Calculated properties

## La3Ti2Ge4N11 (111) (P4)
DFT-r2SCAN results
remark: may be polar
E_surf: 1.43 J/m2

## KBi2 (Fd-3m)
DFT-PBEsol results
square-wire resistivity ρ (w = 8 nm, T = 300 K): 46.5 uOhm cm

## Ti3Mo2Ge3 (P63/mcm)
DFT-r2SCAN results
Δω = ω(compressed) − ω0 of the highest Raman-active mode at 1% linear compression: 16.1 cm⁻¹

## schafarzikite-type MgSb2O4
DFT-r2SCAN results
bulk modulus B: 57 GPa

## Cu3TaSe4 (P-43m)
B3LYP results
formation energy from the elements: -0.71 eV per atom

## CeThON2 (P3m1)
DFT-r2SCAN results
formation energy from the elements: -2.38 eV per atom

## NiSnO3 (R-3)
r²SCAN+rVV10 results
density: 6.81 g/cc
decomposition energy (negative if stable): 64 meV/atom
cohesive energy (E_coh): 4.98 eV per atom

## Cu2AgSnP7 (P21)
strained cells' stresses (r²SCAN) results
longitudinal elastic constant cl (input to AMSET): 136 GPa

## Ca4Sc2O5 (P-3m1)
DFT-r2SCAN results
bulk modulus B: 91 GPa

## Pb2S5 (C2), temperature: 300, bands: hse06, carriers: holes, doping: 19
strained cells' levels (r²SCAN, without spin-orbit coupling) results
deformation potential constant for holes: 3.3 eV

## Cu2CoAlO4 (P-3m1), temperature: 300
DFT-r2SCAN results
c-axis phonon thermal conductivity κph at T = 300 K (Boltzmann transport equation, r²SCAN meta-GGA): 85.22 W/mK

## SrNiC2 (P41), temperature: 600, bands: hse06, carriers: electrons, doping: 19
strained cells' levels (r²SCAN, without spin-orbit coupling) results
electron deformation potential: 1.0 eV

## BaMgPt2O6 (C2221)
DFT-HSE06 results
calculated bandgap: 3.90 eV

## Ta16B15 (Cmm2)
DFT-r2SCAN results
atomic volume: 11.6 A^3/atom

## ordered Ge0.25Si0.75S2 (P-4)
r²SCAN+rVV10 results
magnetic moment: 0.00 μB/atom

## Y2CF2 (P63mc), temperature: 300, mass of: Y, mass: 175.0
Boltzmann equation in r²SCAN, with Y's mass set to 175 results
off-diagonal share of the phonon thermal conductivity at 300 K from r2SCAN Boltzmann transport with one atomic species assigned a different mass: 4.23 %
four-phonon contribution to the total scattering rate of heat-carrying phonons at 300 K with one element's mass modified (BTE, r2SCAN): 8.1 %
κ-weighted median phonon MFP at 300 K with mass substitution on one element (Boltzmann transport, r2SCAN meta-GGA): 14.1 nm
r2SCAN phonon thermal conductivity in the a direction at 300 K from Boltzmann transport theory with one element's mass artificially altered: 6.78 W/mK
r2SCAN lattice thermal conductivity κ_lat in the b direction at 300 K from the Boltzmann transport equation with one element's mass altered: 6.78 W/mK
κL along c at 300 K (r2SCAN BTE, mass of one atomic species changed): 1.86 W/mK